Calculated properties

We ran PBEsol+U on BaZrV2O8 (space group P-3m1) and found that its bulk modulus is 69 GPa.

We ran r²SCAN+D3(BJ)-ATM on LaAlIn2O6 (space group R-3) and found that its volume is 13.8 Å³/atom.